Q: What does r2SCAN+rVV10 give for adsorbed SbBr3 on alpha-cristobalite SiO2(101), 4.9 single SiOH/nm² (undissociated, 0.61 molecules/nm²)?
A: The length of the shortest adsorbate-to-surface Sb-O bond is 2.70 Å, the O-H(surf)···Br hydrogen bond length (shortest, H···Br) is 2.42 Å and the largest change in Br-Sb bond length on adsorption is 0.080 Å.

Task: estimate the r2SCAN+rVV10 result for Sb(OEt)3 adsorbed on hydroxylated α-Al2O3(0001), with 15.3 bridging OH per nm² (undissociated, 0.73 molecules/nm²).
Answer: length of the shortest adsorbate-to-surface Sb-O bond 2.56 Å, d_min(H···O) for O-H···O hydrogen bonds donated by the surface 1.79 Å and largest change in Sb-O bond length on adsorption 0.063 Å